DFT results

Si-site Ca (Ca(Si)) in α-Si3N4 in P31c, no. 159 (Wyckoff site 6c, atomic coordinates 0.08, 0.51, 0) was studied in DD-RSH-CAM (remark: further charges may be stable), where its charge-state transition level (+4/+1) referenced to the VBM equals 1.25 eV, its charge-state transition level (+4/+1) under the CBM equals 6.04 eV, its charge-state transition level (+1/0) referenced to the VBM equals 1.43 eV, its charge-state transition level (+1/0) under the CBM equals 5.87 eV, its charge-state transition level (0/-1) referenced to the VBM equals 1.83 eV and its charge-state transition level (0/-1) under the CBM equals 5.47 eV.
Within r²SCAN with HSE06 band edges, interstitial Sr (Sr(i)) in O12 Sc2 Se4 Sr1 in P-1, no. 2 (remark: further charges may be stable) is found to have a charge-state transition level (+2/0) referenced to the VBM of 3.23 eV and a charge-state transition level (+2/0) under the CBM of 2.40 eV.
Within r2SCAN, Ga on Mg's site next to interstitial H in MgO in Fm-3m is found to have a charge-state transition level (+2/0) referenced to the VBM of 3.28 eV and a charge-state transition level (0/-2) referenced to the VBM of 5.46 eV.
A missing S atom (V(S)) in chalcopyrite CuBS2 was studied in HSE06 (remark: further charges may be stable), where its charge-state transition level (+2/0) referenced to the VBM equals 0.84 eV, its charge-state transition level (+2/0) under the CBM equals 1.92 eV, its charge-state transition level (0/-1) referenced to the VBM equals 1.39 eV, its charge-state transition level (0/-1) under the CBM equals 1.37 eV, its charge-state transition level (-1/-2) referenced to the VBM equals 2.23 eV and its charge-state transition level (-1/-2) under the CBM equals 0.54 eV.